DFT results

Crystal; Space group; System; Method; Remark; Result
Pt₃Rh₃Mg₄In₂; P4/mmm, No. 123; superlattice with 1/1 periodicity; HSE06; doubtful; density of states within about 0.4 eV of the Fermi level 0.194 states/eV per atom
ScCo2Ga2; I4/mmm; -; HSE06; -; density of states within about 0.4 eV of the Fermi level 0.433 states/eV per atom
Cr₃Mo₃Ge₂; R3̄, No. 148; superlattice with 2/2 periodicity; PBEsol; -; "density of states within about 0.4 eV of the Fermi level 0.670 states/eV per atom; shear modulus (Hill average) 130.4 GPa; Young's modulus (Hill average) 333.5 GPa; Poisson's ratio (Hill average) 0.279; longitudinal speed of sound in a polycrystal 6.798 km/s; transverse speed of sound in a polycrystal 3.763 km/s"
Pd₃AuIn; C2/c, No. 15; -; r2SCAN; -; density of states within about 0.4 eV of the Fermi level 0.377 states/eV per atom
TiCoB3; Cmcm; -; HISS; -; density of states within about 0.4 eV of the Fermi level 0.126 states/eV per atom
α-VIr; -; -; r2SCAN; -; density of states within about 0.4 eV of the Fermi level 0.627 states/eV per atom
CrMoP₂; P6̄m2, No. 187; superlattice with 4/4 periodicity; PBEsol; -; density of states within about 0.4 eV of the Fermi level 0.529 states/eV per atom
MgZnPb₂Bi₄; P4/mmm, No. 123; superlattice with 2/2 periodicity; PBEsol; -; density of states within about 0.4 eV of the Fermi level 0.521 states/eV per atom
MoAs; P-6m2; -; HSE06; -; density of states within about 0.4 eV of the Fermi level 0.344 states/eV per atom
YbPtPb₂; P4/mmm, No. 123; -; SCAN; -; density of states within about 0.4 eV of the Fermi level 0.415 states/eV per atom
PtIn₂; Fm3̄m, No. 225; -; r2SCAN; -; density of states within about 0.4 eV of the Fermi level 0.364 states/eV per atom
MgLa₂N₂; I4/mmm, No. 139; -; HSEsol; -; density of states within about 0.4 eV of the Fermi level 0.275 states/eV per atom
Sc₂AuTl; P4/mmm, No. 123; -; TM; -; density of states within about 0.4 eV of the Fermi level 0.860 states/eV per atom
CuAuAgIn; Pmm2; 1 + 1 superlattice; vdW-DF2; -; density of states within about 0.4 eV of the Fermi level 0.305 states/eV per atom
W₂Pt₂AlCu; P2₁/m, No. 11; superlattice with 2/2 periodicity; PBEsol; -; density of states within about 0.4 eV of the Fermi level 0.535 states/eV per atom
MoPdNi₂Ge₂; P4mm, No. 99; -; r2SCAN; doubtful: the average over energy may be far from the value at the Fermi level itself, and can even change the other way; density of states within about 0.4 eV of the Fermi level 0.736 states/eV per atom